Simulation summary

r2SCAN gives Ta substituting for Si at the (114)[1-10] symmetric tilt grain boundary in C11b WSi2 (substituting for Si 1.7 Å from the boundary plane, one solute atom per 0.82 nm²) (remark: not checked against measurements) an energy of the segregated solute minus that of the solute on a substitutional site in bulk WSi2 of -0.98 eV.

r2SCAN gives Al substituting for Si at the coincidence interface of tetragonal WSi2(110) with N-terminated TiN(111) (one solute atom per 0.71 nm², matched at 4:9 surface cells, rotated by 0.2°, TiN strained by 1.2% and 0.4%) (remark: not checked against measurements; an idealized interface, with no sites tried inside the TiN) a minimum segregation energy over all sites, relative to a substitutional site in bulk WSi2 (negative if bound) of -0.66 eV.